DFT results

* LiNaKCsTe₂ in No. 25: WC mean atomic volume 34.9 A^3/atom
* Y₂Sr₂O₅ in No. 12: r2SCAN ΔH_f -3.44 eV atom⁻¹
* InGe2Sb in I-42d: optB88-vdW theoretical band gap 0.00 eV
* MnFr₂I₂Cl₄ in No. 139, under biaxial strain of +1% in the (001) plane: r2SCAN+rVV10 mean atomic volume 33.5 A^3/atom
* Au₃AgCsRbP₂ in No. 8: PET-OMat-S (machine-learned potential) G_VRH 3.79 GPa, isotropic Young's modulus in the Voigt–Reuss–Hill (VRH) scheme 10.85 GPa, Γ-point frequency of the computational cell's topmost phonon branch 421.8 1/cm, enthalpy of mixing ΔH_mix from the I-4m2 end members RbCsAu₄P₂ and RbCsAg₄P₂ -4.485 meV atom⁻¹, Poisson's ratio (Voigt–Reuss–Hill average) 0.431, v_L (polycrystal) 2.299 km/s
* LaScGa2 in P4/mmm: BEEF-vdW mean atomic volume 22.9 A^3/atom
* AlB₂N₃ in No. 44, under uniaxial strain of -1.5% in the [010] direction: optPBE-vdW theoretical band gap 3.31 eV
* AlGa₆LaN₈ in No. 111: HISS+SOC theoretical E_g^dir 3.752 eV
* CaPbTe2 in R-3m: LDA compression modulus 46 GPa
* HgCaBaF₆ in No. 44: TM mean atomic volume 15.7 A^3/atom
* LaPdAgGa2 in I-4m2: HSE06 (remark: doubtful: it relaxed to a cell whose proportions differ from the given one's by over 8%) mean atomic volume 20.6 A^3/atom
* Te₃SeO₁₂ in No. 3: r2SCAN theoretical density 5.527 g/cm^3, avg. NN distance r_NN 1.869 Å, lattice parameter a 4.747 Å, length of lattice vector b 8.234 Å, unit-cell parameter c 5.027 Å, angle β between the conventional lattice vectors a and c 91.45 deg
* ordered Cs₁.₅Li₁.₅As in No. 166: r2SCAN (remark: without LO-TO splitting) highest phonon wavenumber at q = 0 (without LO–TO splitting) 488 1/cm
* Y6ZnGeN8 in P-42m: evGW0@PBEsol theoretical band gap 1.18 eV
* Y3CuSe6 in P-1: PBEsol electronic DOS in a window of about ±0.2 eV centered on the Fermi energy 0.228 states/eV per atom
* HfTaWMo in Cmm2: PBEsol electronic DOS in a window of about ±0.2 eV centered on the Fermi energy 0.986 states/eV per atom, mean carrier speed at the Fermi energy 4.423 10⁵ m/s, G_VRH 67.48 GPa, isotropic Young's modulus in the Voigt–Reuss–Hill (VRH) scheme 182.9 GPa, Drude ħω_p (rms average over x, y and z) 6.838 eV, direction-averaged ρλ 6.632 10⁻¹⁶ Ω m²
* In4GaAs3Sb2 in R3m, +1% biaxial strain in the (11-20) plane: r2SCAN mean atomic volume 30.4 A^3/atom
* Al₂AgLiS₄ in No. 82: PET-MAD-S 1.6 (machine-learned potential) G_VRH 21.96 GPa, isotropic Young's modulus in the Voigt–Reuss–Hill (VRH) scheme 58.07 GPa, C11 74.52 GPa, C12 41.04 GPa, C13 46.90 GPa, C33 71.68 GPa
* Na₂TeI₆ in No. 162, in the Ag₂TeI₆ lattice: LDA (VWN) theoretical E_g^dir 1.962 eV
* Ga₃VZr₂ in No. 166: PBEsol transverse sound velocity v_t of the polycrystalline aggregate 3.355 km/s, elastic Debye temperature θ_D 434.2 K
* YKO₂ in No. 194: r2SCAN+D3(BJ)-ATM (remark: without LO-TO splitting) highest phonon wavenumber at q = 0 (without LO–TO splitting) 524 1/cm
* Li2MgCd in Fm-3m: LDA electronic DOS in a window of about ±0.2 eV centered on the Fermi energy 0.340 states/eV per atom, mean carrier speed at the Fermi energy 9.825 10⁵ m/s
* ZnAgPO₄ in No. 82: r2SCAN (remark: without LO-TO splitting) highest phonon wavenumber at q = 0 (without LO–TO splitting) 1020 1/cm
* Zr₅GeTa₂C₂ in No. 139: r2SCAN+SOC electronic DOS in a window of about ±0.4 eV centered on the Fermi energy 0.741 states/eV per atom
* NiMo₂FeTa₂ in No. 12: PET-OMat-S (machine-learned potential) mean atomic volume 15.0 A^3/atom
* wurtzite AlN in No. 186, sheared by +0.75% between the [0001] and [1-100] axes: r2SCAN theoretical E_g^dir 4.933 eV; vs observed: unstrained AlN (wurtzite, P63mc): band gap 5.9 eV (300 K)
* Cs2RbInI4 in P2/m: r2SCAN+rVV10 mean atomic volume 50.4 A^3/atom
* Ta₂CaSr₂BaO₉ in No. 164: PBEsol Γ-point frequency of the computational cell's topmost phonon branch 850.2 1/cm
* SnCaTe₂ in No. 166, in the SrSnTe₂ lattice: LDA theoretical band gap 1.03 eV
* RbKI₂BrCl in No. 1: PBEsol ΔH_f -1.37 eV atom⁻¹
* Cr3MnSn2 in P4mm: r2SCAN lowest zone-center optical phonon frequency (negative if imaginary) 98.43 1/cm
* PdSrO₃ in No. 186: r2SCAN mean atomic volume 13.9 A^3/atom